Computed values

tetragonal chalcocite (dicopper sulfide) (ion: Cu, by: vacancy, directions: 1) was studied in a search for hops corrected in HSE06 (with a learned potential, which alone relaxed some or all structures), where its activation energy for copper migration by the vacancy mechanism along the most favourable path, calculated with HSE06 equals 0.23 eV.